{"compound": "amorphous Ga2O3", "system": "Ga atom (bonded to 4 O; 3.22 Å from the defect) at an O vacancy holding two H (charge 0; as two H on metals; the missing O was bonded to 3 Ga; nearest metals Ga at 1.7 Å, Ga at 2.1 Å, Ga at 2.9 Å, Ga at 3.2 Å and Ga at 3.5 Å)", "method": "r²SCAN", "remark": "such values missed their lab check; a learned potential made the glass", "nuclear quadrupole coupling constant C_Q of ⁷¹Ga [MHz]": -22.7, "quadrupolar asymmetry": 0.12}
{"compound": "amorphous ternary oxide containing gallium and zinc in a mole ratio of 1 to 1", "system": "Ga atom (bonded to 5 O; 3.65 Å from the defect) at an O vacancy with one H 2.2 Å away (charge -1; as H on metal; the missing O was bonded to 1 Ga and 3 Zn; the metals nearest to the vacant site are Ga at 1.5 Å, Zn at 1.7 Å, Zn at 1.8 Å, Zn at 2.0 Å and Ga at 3.3 Å)", "method": "HSE06 on r2SCAN geometries", "remark": "such values missed their lab check; a learned potential made the glass; metals trap two of the electrons", "nuclear quadrupole coupling constant C_Q of ⁷¹Ga [MHz]": -26.6}
{"compound": "amorphous In-Ga oxide (In:Ga = 1:2)", "system": "Ga atom (bonded to 5 O; to 4 O without the defect; 3.71 Å from the defect) at interstitial H (charge +1; as a hydroxyl; nearest metals Ga at 2.6 Å, Ga at 2.6 Å, Ga at 2.7 Å, Ga at 3.1 Å and In at 3.3 Å)", "method": "HSE06 on r2SCAN geometries", "remark": "such values missed their lab check; a learned potential made the glass; includes a lasting rearrangement of the glass", "nuclear quadrupole coupling constant C_Q of ⁷¹Ga [MHz]": -26.9}
{"compound": "amorphous ternary oxide containing gallium and zinc in a mole ratio of 5 to 1", "system": "Ga atom (neighbours O at 1.80, 1.81 and 1.87 Å; H at 1.67 Å; nearest metal Ga at 2.76 Å; 1.67 Å from the defect) at an O vacancy holding one H (charge +1; as H on metal; the missing O was bonded to 3 Ga; nearest metals Ga at 1.7 Å, Ga at 1.8 Å, Ga at 2.6 Å, Ga at 3.3 Å and Ga at 3.4 Å)", "method": "HSE06 on r2SCAN geometries", "remark": "such values missed their lab check; a learned potential made the glass; includes a lasting rearrangement of the glass", "nuclear quadrupole coupling constant C_Q of ⁷¹Ga [MHz]": -20.1, "quadrupolar asymmetry": 0.46}